1. Fe1 Mn2 N1 Ni1 [P4/mmm, tetragonal]: r²SCAN average interband ε₂ between 800 and 2500 nm 24
2. Si6 Sr1 [Cmcm, orthorhombic]: r²SCAN average interband ε₂ between 800 and 2500 nm 12
3. BaLaRh2In4 [Amm2]: r²SCAN average interband ε₂ between 800 and 2500 nm 26
4. Bi1 U1 [R-3m, rhombohedral]: r2SCAN+rVV10 average interband ε₂ between 800 and 2500 nm 15
5. In3 Ni1 Ru2 Sc3 [P-62m, hexagonal]: r²SCAN average interband ε₂ between 800 and 2500 nm 46
6. Ag6 Al1 [I4/mmm, tetragonal]: r²SCAN average interband ε₂ between 800 and 2500 nm 36
7. MgPt2Si2 [C2/m]: r²SCAN average interband ε₂ between 800 and 2500 nm 17
8. Rh1 Se4 [P21/c, monoclinic]: r2SCAN+rVV10 average interband ε₂ between 800 and 2500 nm 11
9. V2W5Mo [Pbam]: r²SCAN average interband ε₂ between 800 and 2500 nm 33
10. In2 Y1 Zn2 [I4/mmm, tetragonal]: r²SCAN average interband ε₂ between 800 and 2500 nm 30
11. Ga8 Ho3 Ir3 [Immm, orthorhombic]: r²SCAN average interband ε₂ between 800 and 2500 nm 31
12. Al2 Pd8 Sn1 [Immm, orthorhombic]: r²SCAN average interband ε₂ between 800 and 2500 nm 35
13. In1 Ti2 Zn1 [I4/mmm, tetragonal]: r²SCAN average interband ε₂ between 800 and 2500 nm 26
14. C1 Hf1 Ni1 [P-62m, hexagonal]: r²SCAN average interband ε₂ between 800 and 2500 nm 28
15. Ir1 La4 Se2 Te1 [P2/m, monoclinic]: r2SCAN+rVV10 average interband ε₂ between 800 and 2500 nm 11
16. Ge1 Ru1 Tb1 [Pnma, orthorhombic]: r²SCAN average interband ε₂ between 800 and 2500 nm 27
17. Al2 Ti1 Zn1 [P4/mmm, tetragonal]: r²SCAN average interband ε₂ between 800 and 2500 nm 14
18. TaMnPt2 [P4/mmm]: r²SCAN average interband ε₂ between 800 and 2500 nm 22
19. Nb1 Se4 Zr1 [P2/m, monoclinic]: r2SCAN+rVV10 average interband ε₂ between 800 and 2500 nm 9.1
20. SnBiAsS [Pmm2]: r2SCAN+rVV10 average interband ε₂ between 800 and 2500 nm 39
21. Co1 Ir1 Rh2 [I-4m2, tetragonal]: r²SCAN average interband ε₂ between 800 and 2500 nm 83
22. Cu1 Pd9 Sc2 [P4/mmm, tetragonal]: r²SCAN average interband ε₂ between 800 and 2500 nm 33
23. Au2 Cu1 [C2/m, monoclinic]: r²SCAN average interband ε₂ between 800 and 2500 nm 17
24. Al3 Ge2 Ir1 Mg3 [P-62m, hexagonal]: r²SCAN average interband ε₂ between 800 and 2500 nm 14
25. Au7 Ba2 Sb1 [P-4m2, tetragonal]: r²SCAN average interband ε₂ between 800 and 2500 nm 33
26. Fe1 Ru5 Ti6 [Immm, orthorhombic]: r²SCAN average interband ε₂ between 800 and 2500 nm 17
27. Y2Ta2C3 [C2/m]: r²SCAN average interband ε₂ between 800 and 2500 nm 20
28. Ir1 Sb2 Sr1 [Cmcm, orthorhombic]: r2SCAN+rVV10 average interband ε₂ between 800 and 2500 nm 28
29. Co2 Ga1 Nb2 [Immm, orthorhombic]: r²SCAN average interband ε₂ between 800 and 2500 nm 45
30. Co3 Ir1 [Cmmm, orthorhombic]: r²SCAN average interband ε₂ between 800 and 2500 nm 41
31. La6 N1 P2 Te3 [C2/m, monoclinic]: r2SCAN+rVV10 average interband ε₂ between 800 and 2500 nm 7.6
32. La4BBr5 [C2/m]: r2SCAN+rVV10 average interband ε₂ between 800 and 2500 nm 4.3